Computed values

ZrTaSi in P4/nmm
functional: DFT-PBE
net magnetization: 0.00 Bohr magnetons per atom

Bi2TcO5 in C2/m
functional: DFT (r2SCAN)
ferromagnetic stabilization energy relative to the lowest competing magnetic order: -199 meV per magnetic atom

Ac3Te2I5 in P2_1/m
functional: hybrid DFT (HSE06)
computed band gap: 2.07 eV

ordered BaMg0.5Zn1.5Bi2 in C222, wavelength: 633, thickness: 10
functional: r2SCAN+rVV10
power reflection coefficient at 633 nm: 52 %
quasi-static Q_LSPR (−ε_1/ε_2) at 633 nm: 0.00
CIE L*: 77
a* (CIE 1976 L*a*b*): 1
b* (yellowness/blueness): -2
chroma C*: 2